LAK on r2SCAN geometries gives a Zn atom (bonded to 3 O and 1 H; to 4 O without the defect; 1.73 Å from the defect) at an O vacancy with one H 4.0 Å away (charge -1; as H on metal; the missing O was bonded to 1 Ga and 2 Zn; the metals nearest to the vacant site are Zn at 1.4 Å, Zn at 1.7 Å, Ga at 2.1 Å, Ga at 3.1 Å and Zn at 3.2 Å) in gallium zinc oxide (amorphous, 1 Ga per 2 Zn) (remark: such values missed their lab check; a learned potential made the glass; metals trap two of the electrons, and in HSE06 such forms are almost never as stable as charge +1) a QCC C_Q for Zn-67 of -10.1 MHz. harmonic transition-state theory on r2SCAN+rVV10//rev-vdW-DF2 gives the reaction CH2NH2* → CHNH2* + H* on Al/Cu-terminated θ-CuAl2(101) (remark: the same calculation in rev-vdW-DF2 missed its lab check on barriers) a log10(k<sub>1</sub>/s⁻¹), forward step, T = 200 °C of 0.7, a log10(k<sub>1</sub>/s⁻¹), forward step, T = 300 °C of 2.8, a log10(k<sub>1</sub>/s⁻¹), forward step, T = 400 °C of 4.3 and a common logarithm of the rate constant of the back reaction in s⁻¹ per site, at 300 °C and unit coverages of 6.3. optB88-vdW//rev-vdW-DF2 predicts that the step CH<sub>3</sub>OH* → CH<sub>3</sub>O* + H* on hfac-precovered Ir(211) (1.6 hfac/nm²) (1.82 nm² cell, hfac: hexafluoroacetylacetonate) (remark: the same calculation in rev-vdW-DF2 missed its lab check on clean surfaces' barriers) has a reaction barrier measured from the adsorbed reactant of 0.90 eV and an E<sub>TS</sub> − E(separately adsorbed products) of 1.16 eV. rev-vdW-DF2//r2SCAN+rVV10 predicts that ZnEt2 adsorbed on hydroxylated tetragonal SrTiO3(001), SrO-ended, with 3.3 OH that bridge two Sr and 3.3 lattice OH per nm² (not dissociated, surface concentration 0.83E14 cm-2) (remark: not checked against measurements; the real surface's reconstruction is left out; the surface is metastable, as it has a lower form; a bond of the surface opens) has an adsorption energy (negative if bound) of -1.26 eV. r2SCAN with semicore states predicts that an O atom (bonded to 1 In and 2 Ga at 1.86 to 2.04 Å) in indium gallium oxide (amorphous, 1 In per 5 Ga) (quenched structure 7, no defects) (remark: such values missed their lab check; a learned potential made the glass) has a C_Q(¹⁷O) of 5.19 MHz. RPBE-D3//r2SCAN+rVV10 predicts that C<sub>2</sub>H<sub>4</sub> on bare hex-La<sub>2</sub>O<sub>3</sub>(0001) (not dissociated, surface concentration 0.83E14 cm-2) has an adsorption energy (negative if bound) of -0.31 eV. r2SCAN predicts that a H interstitial adjacent to a H interstitial (H<sub>i</sub>–H<sub>i</sub>) in zincblende SiC (3C polytype, charge 0, Cs symmetry, local vibrational mode: the 4th highest of 5, a bend or wag of H across its bond to Si) has a harmonic frequency ω of 1395 cm⁻¹ and a harmonic wavenumber with deuterium substituted for both of the defect's hydrogen atoms of 1037 cm⁻¹. r2SCAN gives N on O's site next to Zr on Al's site in alpha-Al2O3 (space group R-3c) (charge 0) (remark: such values missed their lab check, which had only other elements) an initial-state chemical shift of the aluminum 2p binding energy for one atom 2.2 Å from the centre of the defect, referenced to the perfect lattice of -0.30 eV, an initial-state chemical shift of the aluminum 2p binding energy for one atom 2.4 Å from the centre of the defect, referenced to the perfect lattice of -0.41 eV and an initial-state chemical shift of the aluminum 2p binding energy for one atom 2.6 Å from the centre of the defect, referenced to the perfect lattice of -0.37 eV. r2SCAN+rVV10 gives Mo-substitutional Bi in freestanding ML 2H-MoSe<sub>2</sub> (remark: such values missed their lab check) a (−/2−) CTL above the VBM of 1.92 eV, a (−/2−) CTL below the CBM of -0.35 eV and a (-1/-2) transition level referenced to vacuum of -3.66 eV. rev-vdW-DF2 gives solid C8H20Sb2 (SMILES C[CH2][Sb]([CH2]C)[Sb]([CH2]C)[CH2]C) (molecular crystal, space group P21/c, 4 formula units per primitive cell) (remark: this method missed its lab check on differences between like compounds; the crystal's bond lengths may be wrong, to judge by measurements; the crystal's structure is less sure, from a coarse mesh; this functional's sublimation energies depend on the pseudopotentials) an electronic sublimation energy (no vibrational corrections) of 112.7 kJ mol⁻¹, a ΔH<sub>subl</sub> at T = 298 K of 110.4 kJ mol⁻¹, a cohesive energy of the crystal relative to unrelaxed molecules of 122.7 kJ mol⁻¹ and a conformational energy change from the in-crystal to the relaxed gas-phase geometry of -10.1 kJ mol⁻¹. BEEF-vdW on rev-vdW-DF2 geometries gives an ordered monolayer of the carboxylic acid C12H22O2 (R-COOH → RCOO* + H*, R = undec-10-enyl, H* on a surface anion) on bare AlN(10-10) (remark: this kind of calculation missed its lab check) a grafting density giving the lowest per-molecule energy (of 2.59, 3.24 and 4.32) of 3.24 molecules/nm². HSE06 ΔSCF on r2SCAN geometries predicts that Ga-site Sc adjacent to a Ga monovacancy (Sc<sub>Ga</sub>–V<sub>Ga</sub>) in wurtzite GaN (space group P6<sub>3</sub>mc, hexagonal) (charge -3, atom: N with 2 Ga at 1.84 Å and 1 Sc at 1.93 Å, 1.9 Å from the defect) (remark: such values missed their lab check) has a N 1s XPS chemical shift relative to the defect-free host of -2.99 eV. rev-vdW-DF2 gives Mo(acac)3 on the Si-covered Mo(110) surface (Si coverage 11.4 nm⁻²) (1.75 nm² cell, acac: acetylacetonate) a q<sub>Bader</sub>(ads) of -1.34 e, a Δφ on adsorption of -1.46 eV and a highest harmonic wavenumber of the adsorbate of 3111 cm⁻¹. one-shot HSE06 on r2SCAN+rVV10 orbitals and geometries predicts that an antipolar o-Hf<sub>0.5</sub>Zr<sub>0.5</sub>O<sub>2</sub> (001) film (Pbca, freestanding, 2 cation layers thick) (indices in the a, b, c = 10.0, 5.2, 5.1 Å setting, Hf/Zr alternating plane by plane, adsorbate-free) (remark: not checked against measurements; the film left that phase as it relaxed, and what it became depends on the search) has a surface excess energy per unit area relative to the parent crystal, averaged over both sides of 1.079 J m⁻² and a relative energy with the bulk monoclinic (P21/c) phase set to zero of 938.8 meV per cation. PBEsol gives gallium-doped ZrO<sub>2</sub> in the polar Pca2_1 phase, Ga on 6.25% of cation sites with compensating V_O on 1.56% of O sites (uniform cation-plane-crossing switching path through Pbcm (oxygen crosses), (001) film, ε<sub>biax</sub> = -2%, one quasirandom Zr<sub>30</sub>Ga<sub>2</sub>O<sub>63</sub> cell) (remark: the same calculation in r2SCAN+rVV10 missed its lab check; real films switch at far lower fields) an intrinsic coercive field from the maximum slope of the switching path, forward of 13.5 MV/cm and an E<sub>c</sub>,int from the path's maximum slope, backward direction of 11.1 MV/cm. HISS predicts that V_O–H complex near the a-La<sub>2</sub>O<sub>3</sub>/a-SiO<sub>2</sub> interface (0.3 Å deep in a-SiO<sub>2</sub>, measured from interface 1) (remark: one site in one model; includes a wider rearrangement of the stack; its depth differs with its charge; the same calculation in HSE06 missed its lab check) has an E(+1/-1) − E<sub>V</sub>, with E<sub>V</sub> of amorphous La<sub>2</sub>O<sub>3</sub> of 4.52 eV. HSE06 gives Y-site Hf adjacent to a H interstitial (Hf<sub>Y</sub>–H<sub>i</sub>) in cubic Y<sub>2</sub>O<sub>3</sub> (space group Ia-3, cubic) (lowest-energy configuration for each charge state) (remark: the pair may not be bound; its two charges lie on unlike sites or axes; not checked against measurements) a (+2/0) charge transition level above the VBM at -1.5% hydrostatic volume change of 3.153 eV, a (+2/0) charge transition level above the VBM at +1.5% hydrostatic volume change of 3.179 eV, a thermodynamic transition level +2/0 above the valence band edge for -2% biaxial strain on (001), in the most stable defect orientation of 3.143 eV, a thermodynamic transition level +2/0 above the valence band edge for +2% biaxial strain on (001), in the most stable defect orientation of 3.142 eV, a Fermi level above E<sub>V</sub> at which the stable charge state changes between +2 and 0, for the lowest-energy defect orientation at -1% strain under uniaxial stress along [110] of 3.159 eV and a Fermi level above E<sub>V</sub> at which the stable charge state changes between +2 and 0, for the lowest-energy defect orientation at +1% strain under uniaxial stress along [110] of 3.161 eV. r2SCAN ΔSCF predicts that an O atom (of a hydroxyl; neighbours Zn at 1.96 Å (which has 4 O), In at 2.18 Å (6 O); H at 0.979 Å; 0.98 Å from the defect) at interstitial H (charge +1; as a hydroxyl; nearest metals Zn at 2.4 Å, Zn at 2.5 Å, In at 2.6 Å, Zn at 2.6 Å and Zn at 3.0 Å) in indium zinc oxide (amorphous, 2 In per 1 Zn) (remark: a learned potential made the glass; without the cell's charged background, about 0.2 eV higher per unit of positive charge) has a core-electron binding energy shift ΔCEBE of O 1s from the O mean in the defect-free film of 1.47 eV. HSE06 on r2SCAN geometries predicts that an O atom (bonded to 3 In and 1 Zn; 3.22 Å from the defect) at interstitial H (charge +1; as a hydroxyl; nearest metals Zn at 2.4 Å, In at 2.5 Å, In at 2.6 Å, In at 2.7 Å and In at 3.0 Å) in amorphous InGaZnO_x (In/Ga/Zn molar ratio 5/1/6) (remark: such values missed their lab check; a learned potential made the glass; the structure isn't a minimum in HSE06; the sign means little, as η is near 1) has a C_Q(¹⁷O) of 2.24 MHz. LC-ωPBE-D3(BJ)/SMD//B3LYP-D4 gives the HF-mediated scission of the Si–O bond of Si(CH<sub>2</sub>OH)(OH)<sub>2</sub>-OSiH<sub>3</sub>, a cluster model of a low-κ film or a silane monolayer, in water (3 additional explicit water molecules, 1 M etchant, associative mechanism) (remark: this method missed its lab check) a Gibbs free energy barrier at 25 °C (largest rise from the reactants or any preceding minimum) of 54.2 kJ mol⁻¹ and a log10 of the reaction rate per bond in 1/s from the Eyring equation at 25 °C with 1 M etchant of 3.3. harmonic transition-state theory on optB88-vdW//rev-vdW-DF2 gives SiH<sub>2</sub>Cl<sub>2</sub>* dissociating to SiH<sub>2</sub>Cl* + Cl* on Co/Si-terminated CoSi(100) at 2.6 acac/nm² (1.56 nm² cell, acac: acetylacetonate) (remark: the same calculation in rev-vdW-DF2 missed its lab check on clean surfaces' barriers; the barrier may be too low, as DFT didn't follow the whole path) a common logarithm of the rate constant of the back reaction in s⁻¹ per site, at 300 °C and unit coverages of 0.3 and a decadic logarithm of the reactive sticking coefficient at 300 °C in the absence of blocking by the layer of -8.6. r2SCAN gives C on O's site in MgO (space group Fm-3m) (net spin 3 μB at charge +1 and 2 μB at charge 0) (remark: this method missed its lab check) a (+/0) CTL above the VBM of 1.83 eV and a (+/0) CTL below the CBM of 3.87 eV. HSE06 gives P on Si's site next to a vacancy of O in HfSiO4 (space group I41/amd) (charge 0, spin 1/2, about Cs symmetry, nucleus: O with 1 P at 1.61 Å and 2 Hf at 2.25 to 2.31 Å, 2.25 Å from the atom with the most spin) (remark: this charge is never the stable one) a PAW-sphere p spin population of the atom of -0.009 electrons. PBEsol predicts that indium atoms randomly occupying aluminum lattice sites in Al (space group Fm-3m, cubic) (defect-to-lattice-site ratio 5.8:100) has a minimum interatomic distance r<sub>min</sub> for In-In pairs of 2.97 Å, a shortest In–Al distance of 2.86 Å and a minimum interatomic distance r<sub>min</sub> for Al-Al pairs of 2.74 Å. r2SCAN + one-dimensional multiphonon theory with HSE06 coupling predicts that Ga-site Li adjacent to an O monovacancy (Li<sub>Ga</sub>–V<sub>O</sub>) in beta-Ga<sub>2</sub>O<sub>3</sub> (space group C2/m, monoclinic) (Ga site with 6 O neighbours at a mean 2.00 Å and O site with 3 Ga neighbours at a mean 1.87 Å, magnetic moment 1 μ_B at q = -1 and 0 μ_B at q = -2, metastable configuration at q = -1) (remark: one charge is never the lowest (negative U); such values missed their lab check badly, and real capture can be far faster) has a σ<sub>n</sub>(T = 300 K) for direct multiphonon capture of an electron at a defect of charge -1 of 3.6e-15 cm². r2SCAN ΔSCF on r2SCAN+rVV10 geometries gives a surface O atom (bonded to H and 3 Zn; level with the adsorbate-free surface's top heavy atom) beside reacted HF (split into F (on Zn) and H (on O)) on bare wurtzite ZnO(10-10) (coverage 0.75 per nm²) (remark: its lab check passed, but had no case like this; other products may be lower) an O 1s binding energy (referenced to the vacuum level of the adsorbate-free surface, calibrated to one measured line) of 537.61 eV, a ΔE<sub>B</sub>(O 1s) relative to the substrate line of 2.14 eV, an initial-state O 1s chemical shift referenced to the substrate signal of 1.00 eV and a relaxation contribution to the O 1s chemical shift with respect to the substrate peak of 1.14 eV. TASK on r2SCAN geometries predicts that 1.56 at.% Cd-substituted Si (Fd-3m, impurity density 7.7×10²⁰ cm⁻³) (neutral dopants arranged periodically, fixed undoped r2SCAN cell, without spin-orbit interaction) (remark: not checked against measurements; its carriers are neither clearly free nor bound; the valence band edge is ill-defined) has a calculated centre of gravity of the minority-spin impurity band in the band gap above the top of the valence band of 0.28 eV, a calculated bottom of the in-gap minority-spin impurity band, measured from the valence band maximum of 0.10 eV, a calculated top of the spin-down (minority) in-gap impurity band, referenced to the valence band top of 0.54 eV, an occupied fraction of the minority-spin impurity band in the gap of 18 %, a Cd character of the minority-spin in-gap impurity band of 18 % and a contribution from the neighbours of Cd to the impurity band in the band gap (minority spin) of 29 %. rev-vdW-DF2//r2SCAN+rVV10 gives the reaction O-H* + AlCl3 → O-AlCl2* + HCl (first ligand exchange) on hydroxylated monoclinic HfO2(001), with 7.6 bridging OH per nm² (1.06 nm² cell) (remark: r2SCAN+rVV10 missed its lab check on barriers) an activation barrier relative to the adsorbed state of 0.86 eV, a saddle-point energy relative to the separated reactants of -1.66 eV and a reverse activation energy from an intermediate of 0.67 eV. HSE06 ΔSCF predicts that an N atom (bonded to 1 H at 1.00 Å and 3 Ga at 1.96 Å; bonded to the added H; 1.4 Å into the GaN from the interface at the Ga face (0001) of GaN) at interstitial H (charge +1; 2.4 Å into the GaN from the interface at the Ga face (0001) of GaN) in a stack of fully strained Al<sub>0.25</sub>Ga<sub>0.75</sub>N epilayer on GaN(0001) (remark: atoms' shifts narrowly missed their lab check; one small model of the interface; the alloy is an ordered stand-in) has a N 1s CLS vs. the mean BE in the defect-free GaN interior of 1.32 eV. r2SCAN-D4//ωB97X-D3(BJ) predicts that gaseous Pt(vtms)(CO)2 (name: dicarbonyl(vinyltrimethylsilane)platinum) (remark: not checked against measurements) has a vertical ionization energy of 8.63 eV, an adiabatic IP of 8.10 eV, a vertical electron affinity of 0.52 eV, an adiabatic electron affinity of 0.78 eV and an anion VDE of 0.88 eV. RPBE//rev-vdW-DF2 predicts that cyclo[CH(SiI3)CHCHCHCH] adsorbed on Mo/Si-terminated tetragonal MoSi2(110) (remark: the same calculation in rev-vdW-DF2 missed its lab check on binding energies; some starts fell apart, so it may be short-lived) has a Gibbs adsorption energy within the harmonic approximation at 200 °C and 10 Pa of 0.29 eV, a Gibbs adsorption energy within the harmonic approximation at 300 °C and 10 Pa of 0.58 eV and a Gibbs adsorption energy within the harmonic approximation at 400 °C and 10 Pa of 0.87 eV. r2SCAN-D4//ωB97X-D3(BJ) predicts that the gas-phase ligand exchange Sc(Me-amd)Cp2 + AlCl3 → Sc(Me-amd)CpCl + AlCpCl2 (Me-amd: N,N'-dimethylacetamidinate) (remark: not checked against measurements) has a ΔH<sub>r</sub>(T = 298 K) of 21.0 kJ mol⁻¹.